Computed values

Crystal; Space group; Case; Functional; Result
Zr4PSe5; C2/m, monoclinic; -; DFT (PBEsol); elastic Debye temperature 321.1 K
Ga2B4N5P; P3m1, trigonal; -; RPA@r2SCAN; formation energy 0.12 eV per atom
In3AlN2P2; Pmm2, orthorhombic; -; DFT (PBEsol); density of states within about 0.2 eV of the Fermi level 0.098 states/eV per atom
CoIrGeSi3; R3m, rhombohedral; -; MACE-MPA-0 (machine-learned potential); "shear modulus (Hill average) 34.43 GPa; Young's modulus (Hill average) 96.69 GPa; elastic constant C11 208.7 GPa; elastic constant C12 141.9 GPa; elastic constant C13 149.9 GPa; elastic constant C33 215.3 GPa"
TiSn2S4Se2; P-3m1, trigonal; -; r2SCAN+D3(BJ); "density 4.621 g/cm³; mean distance to the nearest neighbour 2.558 Å; lattice constant a 3.643 Å; lattice constant c 17.87 Å; mean distance from the Ti site to its 6 nearest neighbours 2.475 Å"
PdCrSe4; P2/m, monoclinic; magnetic ordering: ferromagnetic; HSE06 hybrid DFT; largest spin moment on one atom 3.053 μB
ZrSnS2Se2; P3m1; -2.4% biaxial strain in the (0001) plane; r2SCAN+D3(BJ); calculated smallest direct gap 1.410 eV
GdPd2Si2; I4/mmm, tetragonal; -1.5% uniaxial deformation along [001]; HSE06 hybrid DFT; "density of states within about 0.2 eV of the Fermi level 0.342 states/eV per atom; spin polarisation near the Fermi level -3.91 %; largest spin moment on one atom 7.095 μB"
CaTcF6; R-3, rhombohedral; (0001) in-plane biaxial strain of -3%, no out-of-plane cell relaxation; DFT (PBEsol); "mean distance to the nearest neighbour 1.965 Å; shortest distance from Tc to its first shell of neighbours 1.927 Å; longest distance from Tc to its first shell of neighbours 1.927 Å"
W2Ti2STe7; P3m1, trigonal; -; rev-vdW-DF2; calculated band gap 0.00 eV
MnAgIn2Te4; I-42m; +3% biaxial strain in the (001) plane; DFT (PBEsol); strain normal to the (001) plane -4.760 %
BiSb3Se3; R-3m, rhombohedral; -; r2SCAN+D3(BJ); density of states within about 0.4 eV of the Fermi level 0.084 states/eV per atom